Pb2CrOsO6 (space group R-3)
functional: r2SCAN+rVV10
density: 10.40 g/cm³
cohesive energy: 5.12 eV/atom

CsCuO (space group I4/mmm)
functional: r2SCAN
density: 4.80 g/cm³
energy above competing phases: -52 meV/atom
cohesive energy: 3.54 eV/atom

PrSeS (space group P2_1/c)
functional: r2SCAN
energy of formation: -1.93 eV per atom

V5Pd (space group F-43m)
functional: PBE
calculated band gap: 0.00 eV